Simulation summary

an O vacancy in amorphous InGaZnO4 (cooled at 270 K/ps), mean over O sites bonded to 2 In + 1 Ga + 1 Zn by DFT-r2SCAN (remark: a learned potential made the glass; not checked against measurements) -> site energy relative to the O-site mean in charge state +2 -0.03 eV